HSE06 gives the (110) surface of IrNi5Zn4 (P4/mmm) (3.7 Å film) a work function Φ of 4.55 eV. PBEsol gives In8GaSi (P1) (remark: doubtful: the cell and its end members may not have kept one structure) a mixing enthalpy with respect to P-1 In4Ga and P-1 In4Si of 7.759 meV per atom. HSE06+D3(BJ) predicts that TiMo2S5Se (Cm) has a calculated lowest direct bandgap of 0.552 eV. HSE06 gives BaTaSbO6 (P312) a ΘD (elastic) of 339.0 K. r2SCAN gives the (100) surface of TiMoSi4 (C2/m) (13.5 Å film) an average nearest-neighbor distance ⟨dNN⟩ of 2.498 Å, an extent of the slab's atomic coordinates along the surface normal of 12.16 Å and a shortest nearest-neighbor distance of 2.362 Å. LDA gives the (100) surface of MoP2 (Cmc21) (4.7 Å film) a D(E) averaged from about 0.2 eV below to about 0.2 eV above EF of 0.643 states/eV per atom. PBEsol predicts that the (10-10) surface of Al2O3 (P6_3/mmc) (5.2 Å film) has an E_vac − E_CBM of 3.50 eV. As measured, Al2O3 (phase not stated) has an electron affinity of 1.35 eV. r2SCAN predicts that Vac_{As}^{×} (site 2 of 3) in Ga2Al4As3Sb3 (Pm) (24-atom cell, from the pure elements) has a formation energy E_f of 3.88 eV. N12 predicts that Ni_{Mn} in Rb2NaMnF6 (I4/mmm) (1 in 4) has a total magnetic moment per cell of 13.03 μB and a max. atomic spin moment ms of 3.335 μB. r2SCAN predicts that Hf_{i}^{×} in Hf2ZrS4Se2 (P3m1) (36-atom cell, from the pure elements) (remark: doubtful: it includes the strain energy of another functional's geometry) has a formation energy E_f of -1.44 eV. PET-OMat-S+D3(BJ) (machine-learned potential) predicts that a two-dimensional structure of gray As (2 layers) has a cleavage energy of 0.77 J m⁻². r2SCAN+D3(BJ)-ATM+SOC gives P_{Se} (site 3 of 3) in WSe6ICl6 (P-1) (1 in 12) (remark: doubtful: it includes the strain energy of another functional's geometry) a substitution energy of 0.47 eV. r2SCAN+rVV10 gives Fe4CoNi15 (P4/mmm) (remark: doubtful: it includes the strain energy of another functional's geometry) an E_form of -0.10 eV per atom. r2SCAN+rVV10 gives the (001) surface of NiNbO4 (C2/m) (12.2 Å film) a magnetic moment of 0.17 μB/atom. WC predicts that the (010) surface of CsVCl6 (C2/m) (13.8 Å film) has a calculated lowest direct bandgap of 0.826 eV. HSEsol predicts that RhCo3Ni2Al6 (C2/m) has a calculated E_gap of 0.00 eV.